## the reaction HCN* → CH* + N* on Al/Ru-terminated RuAl(110)
harmonic transition-state theory on optB88-vdW//rev-vdW-DF2 results
remark: the same calculation in rev-vdW-DF2 missed its lab check on barriers
base-10 logarithm of the forward reaction rate constant in s⁻¹ at 200 °C: -1.2
base-10 logarithm of the forward reaction rate constant in s⁻¹ at 300 °C: 1.3
base-10 logarithm of the forward reaction rate constant in s⁻¹ at 400 °C: 3.1
log₁₀(k_−1/s⁻¹), reverse step, per site with θ = 1 for each reacting adsorbate, T = 300 °C: -2.5
common logarithm of the reaction probability per molecule striking the surface from the gas at 300 °C: 0.0

## CH₂C(CH₂)NH(ads) → CH₂C(CH₂)N(ads) + H(ads) on HfN(100) with mixed Hf/N termination
harmonic transition-state theory on RPBE//rev-vdW-DF2 results
base-10 logarithm of the forward reaction rate constant in s⁻¹ at 200 °C: -2.6
base-10 logarithm of the forward reaction rate constant in s⁻¹ at 300 °C: 0.1
base-10 logarithm of the forward reaction rate constant in s⁻¹ at 400 °C: 2.1
log₁₀(k_−1/s⁻¹), reverse step, per site with θ = 1 for each reacting adsorbate, T = 300 °C: 0.3

## the reaction NH3* → NH2* + H* on Ir(111) precovered with 1.9 (Cp) per nm², 1.61 nm² cell
harmonic transition-state theory on rev-vdW-DF2 results
remark: this method missed its lab check on clean surfaces' barriers; the layer has a lower arrangement that the search missed
base-10 logarithm of the forward reaction rate constant in s⁻¹ at 200 °C: 2.3
base-10 logarithm of the forward reaction rate constant in s⁻¹ at 300 °C: 4.1
base-10 logarithm of the forward reaction rate constant in s⁻¹ at 400 °C: 5.3

## reaction Ru(EtCp)(dmpd)* + O* → Ru(CH3C(CH2)CHC(CH2)CH2)(EtCp)* + OH* on Ru(10-15) precovered with 5.9 O per nm², 1.69 nm² cell, dmpd: 2,4-dimethylpentadienyl
harmonic transition-state theory on r2SCAN+rVV10//rev-vdW-DF2 results
remark: the same calculation in rev-vdW-DF2 missed its lab check on clean surfaces' barriers; the layer rearranges into a higher form than its reference, and a lower one may exist; the barrier may be far too high, as the path may not begin at the reactant's lowest pose; the search may have missed a lower arrangement of the layer; may be too fast, as any rise to the separated fragments isn't counted
log10 of the forward reaction rate per site in s⁻¹ at unit coverages and 200 °C: -10.3
log10 of the forward reaction rate per site in s⁻¹ at unit coverages and 300 °C: -6.4
log10 of the forward reaction rate per site in s⁻¹ at unit coverages and 400 °C: -3.7

## reaction CoH* → Co* + H* on the Co/Si-terminated CoSi₂(110) surface
harmonic transition-state theory on RPBE//rev-vdW-DF2 results
base-10 logarithm of the forward reaction rate constant in s⁻¹ at 200 °C: 10.0
base-10 logarithm of the forward reaction rate constant in s⁻¹ at 300 °C: 10.5
base-10 logarithm of the forward reaction rate constant in s⁻¹ at 400 °C: 10.9
log₁₀(k_−1/s⁻¹), reverse step, per site with θ = 1 for each reacting adsorbate, T = 300 °C: 9.6

## Rh(hfac)(CO)₂* → Rh(CF₃C(O)CC(CF₃)O)(CO)₂* + H* step on a rhodium(111) surface precovered with 15.9 zinc atoms per nm², 1.57 nm² cell, hfac: hexafluoroacetylacetonate
harmonic transition-state theory on RPBE//rev-vdW-DF2 results
remark: the barrier may be too high, as the path starts above the reactants' lowest state; may be too fast, as any rise to the separated fragments isn't counted; the reactant is unbound in this method, so this means little
base-10 logarithm of the forward reaction rate constant in s⁻¹ at 200 °C: -13.3
base-10 logarithm of the forward reaction rate constant in s⁻¹ at 300 °C: -8.5
base-10 logarithm of the forward reaction rate constant in s⁻¹ at 400 °C: -5.0

## the reaction Al(C2H5)2(EtCp)* → Al(C2H5)2* + (EtCp)* on Al/Ir-terminated IrAl(110)
harmonic transition-state theory on r2SCAN+rVV10//rev-vdW-DF2 results
remark: the same calculation in rev-vdW-DF2 missed its lab check on barriers; an adsorbate's ring lies on the surface, and has nearly left its metal
base-10 logarithm of the forward reaction rate constant in s⁻¹ at 200 °C: 4.7
base-10 logarithm of the forward reaction rate constant in s⁻¹ at 300 °C: 6.2
base-10 logarithm of the forward reaction rate constant in s⁻¹ at 400 °C: 7.3

## reaction Al(EtCp)I* → Al(EtCp)* + I* on Al/Co-terminated CoAl(110)
harmonic transition-state theory on r2SCAN+rVV10//rev-vdW-DF2 results
remark: the same calculation in rev-vdW-DF2 missed its lab check on barriers; an adsorbate's ring lies on the surface, and has nearly left its metal; an earlier saddle may be higher; the slab's lower magnetic state isn't used
base-10 logarithm of the forward reaction rate constant in s⁻¹ at 200 °C: 5.6
base-10 logarithm of the forward reaction rate constant in s⁻¹ at 300 °C: 6.7
base-10 logarithm of the forward reaction rate constant in s⁻¹ at 400 °C: 7.5